First-principles data

crystal; symmetry; functional; result
tin monophosphide; I4mm, No. 107; PET-MAD-S 1.6 (machine-learned potential); "Voigt–Reuss–Hill shear modulus 37.63 GPa; E_VRH 94.69 GPa; energy relative to the P-3m1 phase -10.82 meV/atom; polycrystalline Poisson's ratio ν (Hill average) 0.258; longitudinal wave velocity of the polycrystalline aggregate 4.558 km/s; polycrystalline shear wave velocity 2.602 km/s"
ZnIrLi2; F-43m, No. 216; PET-OMAD-S (machine-learned potential); "Voigt–Reuss–Hill shear modulus 28.96 GPa; E_VRH 78.99 GPa; single-crystal elastic constant C11 106.7 GPa; single-crystal elastic constant C12 91.79 GPa; single-crystal elastic constant C44 65.12 GPa; polycrystalline Poisson's ratio ν (Hill average) 0.364"